GGA-PBEsol predicts that perovskite SrTiO3 with 1 Cd for Sr in 4 formula units (stress-free, space group P1) (remark: not checked against measurements) has a frequency of the lowest optical mode at Γ in the 20-atom cell without LO-TO splitting of 27 cm^-1 and a highest Γ-point optical phonon frequency (20-atom cell, without LO-TO splitting) of 798 cm^-1.
GGA-PBEsol gives the 8-formula-unit perovskite SrHfO3 cell containing 1 Sc and 1 Nb in place of Hf atoms (lowest-energy configuration in the search, zero-stress geometry, symmetry P-1) (remark: not checked against measurements) a frequency of the lowest optical mode at Γ in the 40-atom cell without LO-TO splitting of 67 cm^-1 and a highest Γ-point optical phonon frequency (40-atom cell, without LO-TO splitting) of 810 cm^-1.
GGA-PBEsol gives B1 MgO with 4 substitutional Be on the Mg sublattice per 16-formula-unit supercell (0% biaxially strained (111) film, modeled by one quasi-random P1 supercell) (remark: not checked against measurements; for one orientation of the dopants) a frequency of the lowest optical mode at Γ in the 32-atom cell without LO-TO splitting of 168 cm^-1 and a highest Γ-point optical phonon frequency (32-atom cell, without LO-TO splitting) of 946 cm^-1.
GGA-PBEsol predicts that perovskite-phase CaTiO3 with La occupying 1 of the Ca sites and N occupying 1 of the O sites in 8 formula units (relaxed to zero stress, lowest-energy configuration sampled, SG P1) (remark: not checked against measurements) has a frequency of the lowest optical mode at Γ in the 40-atom cell without LO-TO splitting of 64 cm^-1 and a highest Γ-point optical phonon frequency (40-atom cell, without LO-TO splitting) of 862 cm^-1.
GGA-PBEsol predicts that Be-doped rutile TiO2 (1 Be on Ti sites and 1 on interstitial sites per 8 f.u.) (relaxed to zero stress, lowest-energy configuration sampled, SG P1) (remark: not checked against measurements; the rutile cell is partly reconstructed) has a frequency of the lowest optical mode at Γ in the 25-atom cell without LO-TO splitting of 39 cm^-1 and a highest Γ-point optical phonon frequency (25-atom cell, without LO-TO splitting) of 882 cm^-1.
GGA-PBEsol predicts that indium-doped TiO2 anatase (4 In in place of titanium and 2 vacant oxygen sites in 8 formula units) (lowest-energy configuration in the search, zero-stress geometry, symmetry C2/m) (remark: not checked against measurements; the anatase cell is partly reconstructed) has a frequency of the lowest optical mode at Γ in the 22-atom cell without LO-TO splitting of 56 cm^-1 and a highest Γ-point optical phonon frequency (22-atom cell, without LO-TO splitting) of 933 cm^-1.
GGA-PBEsol gives anatase TiO2 with 1 B for Ti and 1 F for O in 8 formula units (lowest arrangement found, stress-free, space group P1) (remark: not checked against measurements) a frequency of the lowest optical mode at Γ in the 24-atom cell without LO-TO splitting of 66 cm^-1 and a highest Γ-point optical phonon frequency (24-atom cell, without LO-TO splitting) of 1269 cm^-1.
GGA-PBEsol predicts that perovskite-phase CaTiO3 with Y occupying 4 of the Ca sites and Al occupying 4 of the Ti sites in 8 formula units (SG P1, 1 SQS cell, unstressed) (remark: not checked against measurements) has a frequency of the lowest optical mode at Γ in the 40-atom cell without LO-TO splitting of 97 cm^-1 and a highest Γ-point optical phonon frequency (40-atom cell, without LO-TO splitting) of 781 cm^-1.
GGA-PBEsol predicts that B1 MgO with 5 substitutional Be on the Mg sublattice per 16-formula-unit supercell (SG P1, 1 SQS cell, unstressed) (remark: not checked against measurements) has a frequency of the lowest optical mode at Γ in the 32-atom cell without LO-TO splitting of 126 cm^-1 and a highest Γ-point optical phonon frequency (32-atom cell, without LO-TO splitting) of 1032 cm^-1.
GGA-PBEsol predicts that anatase TiO2:La,V (1 La and 1 V at Ti sites, 8-formula-unit cell) (relaxed to zero stress, lowest-energy configuration sampled, SG P1) (remark: not checked against measurements; functionals give different space groups) has a frequency of the lowest optical mode at Γ in the 24-atom cell without LO-TO splitting of 29 cm^-1 and a highest Γ-point optical phonon frequency (24-atom cell, without LO-TO splitting) of 871 cm^-1.
GGA-PBEsol gives TiO2:Sc (rutile, 2 Sc_Ti + 1 V_O in 8 f.u.) (epitaxial (110) film at -2% biaxial strain, lowest in energy of the configurations tested, Imm2) (remark: not checked against measurements; for one orientation of the dopants) a frequency of the lowest optical mode at Γ in the 23-atom cell without LO-TO splitting of 70 cm^-1 and a highest Γ-point optical phonon frequency (23-atom cell, without LO-TO splitting) of 849 cm^-1.